First-principles data

r2SCAN+rVV10 predicts that stannite Cu2HgSnS4 has a ΔE_f of -0.39 eV atom⁻¹.
r2SCAN+rVV10 predicts that TaSe2 (space group Ama2) has a ΔE_f of -0.93 eV atom⁻¹.